Computed values

With r2SCAN molecular dynamics, we obtain for the phosphorus recoil atom in indium phosphide [F-43m] (E_PKA = 17.2 eV, single run, coordination 4 In, 144-atom box, 0 K, recoil angle ≈3° to [-1-1-1] and 3° to a PKA-to-neighbor bond vector, impact parameter b = 0.1 Å for In 2.5 Å ahead) (remark: may be off, as a trajectory didn't conserve energy well) a time at which the potential energy reaches its maximum of 247.5 fs, a recoil atom displacement at peak potential energy of 3.51 Å, a d_min(In–In) reached in the cell of 2.67 Å, an In–P distance of closest approach in the simulation cell of 1.60 Å and a d_min(P–P) reached in the cell of 1.96 Å.
Calculations on the gallium recoil atom in gallium phosphide [F-43m] (E_recoil = 13.1 eV, single run, T = 0 K, N = 144 atoms, CN = 4 (P), PKA direction [-1 1 0.2], 43° off the PKA→P bond vector, impact parameter b = 0.5 Å to Ga 3.8 Å ahead) with r2SCAN molecular dynamics yield a time at which the potential energy reaches its maximum of 125.4 fs, a recoil atom displacement at peak potential energy of 3.49 Å, a d_min(Ga–Ga) reached in the cell of 2.11 Å, a Ga–P distance of closest approach in the simulation cell of 1.94 Å and a d_min(P–P) reached in the cell of 3.01 Å.